First-principles data

| Compound | Symmetry | System | Method | Transition-state chromium magnetic moment [Bohr magnetons] |
|---|---|---|---|---|
| WN | Pm-3m | interstitial chromium diffusion | PBEsol on r2SCAN geometries | 1.22 |
| NbB2 | P6/mmm | chromium diffusion by exchange with a vacancy, on the Nb sublattice, in a pair with one Nb vacancy | RPBE on r2SCAN geometries | 1.22 |